cubic Bi₂CdGa [Fm-3m] was studied in HSE12s+SOC (remark: without LO-TO splitting), where its highest phonon wavenumber at q = 0 (without LO–TO splitting) equals 74 cm^-1.
Within r²SCAN, triclinic BiScTe₃ [P-1] is found to have a hole effective mass (harmonic mean over directions) of 0.388 m_e.